Computed values

rev-vdW-DF2 gives the reaction Ti(CH2)* → Ti* + CH2* on N/Ti-terminated TiN(100) a length of the breaking Ti-C bond in the transition state of 3.30 Å, a ν‡ (magnitude of the imaginary frequency, fixed slab) of 58 cm-1, a transition-state net Bader charge of the adsorbate of 0.43 e and a zero-point vibrational energy correction to the forward reaction barrier of 0.08 eV.
rev-vdW-DF2 gives the reaction Ti(CH3CH(CH2)CH3)(N(CH3)2)2Cl* → Ti(N(CH3)2)2Cl* + CH3CH(CH2)CH3* on Al-terminated Al3Ti(110) a length of the breaking Ti-C bond in the transition state of 2.51 Å, a ν‡ (magnitude of the imaginary frequency, fixed slab) of 88 cm-1, a transition-state net Bader charge of the adsorbate of -1.31 e and a zero-point vibrational energy correction to the forward reaction barrier of -0.06 eV.
rev-vdW-DF2 predicts that the reaction Ti(cyclo[CCHCHCHCHCH])(C6H6)* → Ti(C6H6)* + cyclo[CCHCHCHCHCH]* on Al-terminated γ-TiAl(110) (remark: the program warned about an electronic state) has a length of the breaking Ti-C bond in the transition state of 3.30 Å, a ν‡ (magnitude of the imaginary frequency, fixed slab) of 43 cm-1, a transition-state net Bader charge of the adsorbate of -0.47 e and a zero-point vibrational energy correction to the forward reaction barrier of -0.01 eV.
rev-vdW-DF2 gives Ti(CH3)2* + H* → Ti(CH3)* + CH4* on the Si-terminated TiSi(210) surface (b < c < a) (remark: the saddle is only one stage's, and another may be higher; DFT didn't follow the whole path) a length of the breaking Ti-C bond in the transition state of 2.26 Å, a forming C-H bond distance at the TS of 1.41 Å, a ν‡ (magnitude of the imaginary frequency, fixed slab) of 944 cm-1, a transition-state net Bader charge of the adsorbate of 0.11 e and a zero-point vibrational energy correction to the forward reaction barrier of 0.01 eV.
rev-vdW-DF2 gives the reaction Ti(Cp)* → Ti* + (Cp)* on Si/Ti-terminated C54-TiSi2(131) (axes a < b < c) (remark: a much lower path may exist) a length of the breaking Ti-C bond in the transition state of 2.79 Å, a ν‡ (magnitude of the imaginary frequency, fixed slab) of 97 cm-1, a transition-state net Bader charge of the adsorbate of 0.46 e and a zero-point vibrational energy correction to the forward reaction barrier of -0.05 eV.